Computed values

PbTi2O6 (C2/m) by DFT-r2SCAN -> electron mass in the lightest direction 0.42 mₑ, electron mass in the heaviest direction 1.29 mₑ, electrons' distance to the next band at their edge 2.44 eV, electrons' least distance to the next band, among the states near their edge 2.27 eV, distance from the electrons' edge to the other spin's 0.00 eV, hole mass in the lightest direction 0.89 mₑ